Simulation summary

With r²SCAN+rVV10, we obtain for KLiAgCl3 (space group P21/m) a distance to the next valence band of 0.00 eV. With r2SCAN, we obtain for Ag2B2SeS3 (space group C2) a distance to the next valence band of 0.10 eV. Calculations on Sn3Rh2S3 (space group R-3) with r2SCAN yield a distance to the next valence band of 0.86 eV. With r²SCAN+rVV10, we obtain for KLiBe2Cl6 (space group R-3) a distance to the next valence band of 0.00 eV. Calculations on barium tetragermanate-type BaSi4O9 (space group P321) with r2SCAN yield a distance to the next valence band of 0.00 eV. With r2SCAN, we obtain for Zn2TlK2F7 (space group I4/mmm) a distance to the next valence band of 0.50 eV. Calculations on Fr2S2 (space group Immm) with r²SCAN+rVV10 yield a distance to the next valence band of 0.47 eV. With r2SCAN, we obtain for NaCs3Si4 (space group Cmcm) a distance to the next valence band of 0.00 eV.